Calculated properties

crystal	system	functional	remark	transition level above valence band of amorphous In2O3 (+6/+4) [eV]
an In vacancy with added 3 H near the interface of amorphous HfO2 on amorphous In2O3	3.0 Å into the amorphous In2O3 from interface 1	r²SCAN	one site in one model; a metastable level in HSE06; the glass itself may hold the carrier; includes a wider rearrangement of the stack; an unsure charge correction; the same calculation in HSE06 missed its lab check	1.03